formula	symmetry	case	theory	defect formation enthalpy ΔH<sub>f</sub> [eV]
Li<sub>3</sub>Ag	#225	neutral vacant Ag site (Va<sub>Ag</sub>), Li-rich environment, 32 atoms per supercell	DFT (r2SCAN)	0.33